Simulation summary

We ran r2SCAN+U on Mn3WP6O24 in R3 and found that its shear modulus of elasticity is 57 GPa and its Young modulus is 136 GPa.